First-principles data

With HSE, we obtain for a Si vacancy near the SiO$_2$/4H-SiC(11$\bar{2}$0) interface (3.8 Å past interface 1 into 4H-SiC, position bonded to 4 carbon atoms) (remark: one site in one model; the defect moves or rebonds away from this site; this method missed its lab check) an optical transition level for charge +1 → 0 above E$_V$ of 4H-SiC of 2.58 eV, a reorganisation energy released in charge state 0 after vertical charge transition from +1 of 0.55 eV, an optical transition level for charge 0 → +1 above E$_V$ of 4H-SiC of 1.46 eV, a reorganisation energy released in charge state +1 after vertical charge transition from 0 of 0.57 eV and a mass-weighted distortion ΔQ (+1/0) of 1.9 amu^½ Å.
With HSE, we obtain for the C interstitial near the Al$_2$O$_3$/4H-SiC(0001) interface (interface 1, 4H-SiC(0001) (Si face) against a-Al$_2$O$_3$, site 3.1 Å into the Al$_2$O$_3$, nearest neighbours 1 Al + 2 O for charge +2 and 4 Al for charge -4) (remark: one site in one model; a metastable level; its depth differs with its charge; this method missed its lab check; includes rebonding) an optical transition level for charge +1 → 0 above E$_V$ of 4H-SiC of 3.32 eV, a reorganisation energy released in charge state 0 after vertical charge transition from +1 of 2.33 eV and a mass-weighted distortion ΔQ (+1/0) of 9.0 amu^½ Å.